DFT results

The point defect V(Se) in Ga4SnSb2Se (I-42m, tetragonal) was studied in HSE06, where its transition level above valence band (+2/0) equals 0.03 eV, its transition level below conduction band (+2/0) equals 0.64 eV, its transition level above valence band (0/-2) equals 0.54 eV and its transition level below conduction band (0/-2) equals 0.14 eV.